DFT results

| compound | case | method | remark | core-level In 3d5/2 binding energy (from the vacuum level of the adsorbate-free surface, calibrated to one measured line) [eV] |
|---|---|---|---|---|
| amorphous InGaZnO4 surface at a coverage of 6.9 OH per nm² | surface In atom (bonded to 4 O, and to Cl of the adsorbate; 1.3 Å below the adsorbate-free surface's top heavy atom) beside reacted SiMe3Cl (split into C3H9Si (on O) and Cl (on In)), coverage = 0.86/nm2 | HSE06 ΔSCF on r2SCAN+rVV10 geometries | its lab check passed, but had no case like this; one small patch, and a learned potential made the glass; the surface is metastable, as it has a lower form; its calibration, in a metal, may not carry over; other products may be lower | 449.80 |